formula & symmetry & case & functional & remark & result \\
\hline
rhombohedral Bi2Se3 & R-3m & interstitial Mn & r2SCAN+rVV10 & - & shortest Mn–Se bond length, q = +2 2.69 Å \\
orthorhombic germanium selenide & - & Mn in an interstitial position (Mn$_{i}$) & DD-RSH-CAM & this charge state isn't settled & shortest Mn–Se bond length, q = +2 2.53 Å; shortest Mn–Se bond length, q = 0 2.49 Å; shortest Mn–Se bond length, q = -1 2.50 Å \\
γ-InSe & R3m & interstitial Mn & r2SCAN+rVV10 & - & shortest Mn–Se bond length, q = +2 2.71 Å; shortest Mn–Se bond length, q = +1 2.55 Å; shortest Mn–Se bond length, q = 0 2.47 Å \\